{"formula": "Pd16B3 (10-1) surface", "sg": "C2/c", "xc": "RPBE", "γ_surf [J m-2]": 1.20}
{"formula": "Co3C", "sg": "Pnma", "xc": "DFT (r2SCAN)", "largest local moment [μB]": 1.38, "μ_0M_s [T]": 1.27, "modulus of the electron spin polarization P(E_F) [%]": 60, "energy of the lowest non-ferromagnetic order relative to the ferromagnetic state [meV per magnetic atom]": 43}
{"formula": "Sc3HfSi8 (101) surface", "sg": "Pmm2", "xc": "DFT (LDA)", "γ_surf [J m-2]": 1.80}
{"formula": "Cu2HgGeTeS3 (010) surface", "sg": "Cm", "xc": "DFT (r2SCAN)", "remark": "on (010), next to Hg and S", "energy barrier for dissociating gaseous H2 on the surface (r²SCAN) [eV]": 0.871, "r2SCAN TS energy for H2 dissociation relative to the gas-phase molecule and clean surface [eV]": 0.87}
{"formula": "K2SnO2", "sg": "P-1", "xc": "r2SCAN+rVV10", "volume per atom [Å3/atom]": 21.2}
{"formula": "La2O2Te", "sg": "I4/mmm", "xc": "DD-r2SCANH with spin-orbit coupling", "theoretical band gap E_g [eV]": 3.11}
{"formula": "PtSe", "sg": "P42/m", "case": "(121) surface", "xc": "r2SCAN+rVV10", "E_vac − E_VBM [eV]": 5.58}
{"formula": "Pd4AlGe3", "sg": "Cm", "xc": "DFT (r2SCAN)", "volume per atom [Å3/atom]": 16.3}